NiAs-type TiSe (P6<sub>3</sub>/mmc) was studied in r²SCAN, where its formation energy equals -1.25 eV/atom. In the lab, TiSe (phase not stated) shows a formation enthalpy of -222 kJ/mol (298.15 K, provisional value, uncertainty 42 kJ/mol, phase homogeneity range uncertain, calorimetry). Within r²SCAN, Cs<sub>3</sub>Fe<sub>4</sub>S<sub>6</sub> (C2/m) is found to have a formation energy of -0.98 eV/atom. ScNiH<sub>3</sub> (Cmcm) was studied in r²SCAN, where its formation energy equals -0.52 eV/atom. Tl<sub>4</sub>BaSBr<sub>4</sub> (I4/m) was studied in r²SCAN, where its formation energy equals -1.26 eV/atom. Within vdW-DF-cx, AgNbCl<sub>6</sub> (R3) is found to have a formation energy of -1.19 eV/atom. NaBeN (P6<sub>3</sub>/mmc) was studied in PBE, where its formation energy equals -0.52 eV/atom. Within r²SCAN, RuSeS (Pca2<sub>1</sub>) is found to have a formation energy of -0.59 eV/atom. Within r2SCANh, BeClF (Pna2<sub>1</sub>) is found to have a formation energy of -2.57 eV/atom. CrIrO<sub>4</sub> (Cmmm) was studied in r2SCAN+U, where its formation energy equals -1.59 eV/atom. TaBeB2 (Cmcm) was studied in r²SCAN, where its formation energy equals -0.53 eV/atom. Within r²SCAN, KHg<sub>4</sub> (I4/mmm) (treated as non-magnetic) is found to have a formation energy of -0.20 eV/atom. Measurements on KHg4 (phase not stated) find a formation enthalpy of -21.5 kcal/mol (298 K). Within r2SCAN+rVV10, RbNiO<sub>2</sub> (C2/m) is found to have a formation energy of -1.34 eV/atom. Within r²SCAN, PmMgAg<sub>2</sub> (Fm-3m) is found to have a formation energy of -0.29 eV/atom. LuHCl (R-3m) was studied in vdW-DF3-opt2, where its formation energy equals -1.49 eV/atom. Mg5V3O8 (P2) was studied in r2SCAN+U, where its formation energy equals -2.70 eV/atom. Within HSE06, beta-CaB<sub>4</sub>O<sub>7</sub> is found to have a formation energy of -2.70 eV/atom. In the lab, CaB4O7 (P21/c) shows a formation enthalpy of -3340.9 kJ/mol (298 K). Within r2SCAN+rVV10, KIn<sub>3</sub>S<sub>4</sub> (I422) is found to have a formation energy of -0.86 eV/atom. Within r2SCAN+D4, BiSb<sub>3</sub>O<sub>4</sub>Br<sub>4</sub> (Amm2) is found to have a formation energy of -1.14 eV/atom. vacancy-ordered double perovskite Rb<sub>2</sub>TeCl<sub>6</sub> (Fm-3m) was studied in HSEsol, where its formation energy equals -1.36 eV/atom. Measurements on it find a formation enthalpy of -1237 kJ/mol (single crystal, 298 K). RbNaIn<sub>2</sub>Te<sub>4</sub> (I422) was studied in r2SCAN+rVV10, where its formation energy equals -0.80 eV/atom. Within PBE, LuHfTaO6 (Pc) is found to have a formation energy of -3.26 eV/atom. Within r2SCAN+rVV10, Gd<sub>8</sub>Fe<sub>8</sub>Br<sub>3</sub> (P3m1) is found to have a formation energy of -0.38 eV/atom. K<sub>2</sub>NiOsO<sub>6</sub> (Fm-3m) was studied in r2SCAN+U, where its formation energy equals -1.47 eV/atom. YRuB<sub>2</sub> (Pnma) was studied in r²SCAN, where its formation energy equals -0.65 eV/atom. Within r2SCAN+rVV10, K<sub>2</sub>U<sub>2</sub>O<sub>7</sub> (P2<sub>1</sub>/m) is found to have a formation energy of -3.09 eV/atom. Experimentally, K2U2O7 (R-3m) has a formation enthalpy of -3250.5 kJ/mol (298.15 K, solution calorimetry). Within r²SCAN, SmHg<sub>2</sub> (P6/mmm) is found to have a formation energy of -0.54 eV/atom. LiRu2Si2 (I4/mmm) was studied in r²SCAN, where its formation energy equals -0.42 eV/atom. Ca6NiGaSn (Immm) was studied in r²SCAN, where its formation energy equals -0.36 eV/atom. Pu2RuAg (P4/mmm) was studied in PBE, where its formation energy equals -0.08 eV/atom. Nd4O5Te (I-4) was studied in PBE, where its formation energy equals -3.00 eV/atom. Within PBE, GdMg<sub>9</sub> (R-3m) is found to have a formation energy of -0.01 eV/atom. Within r2SCAN+U+rVV10, RbCrCl<sub>3</sub> (Pm-3m) is found to have a formation energy of -1.75 eV/atom.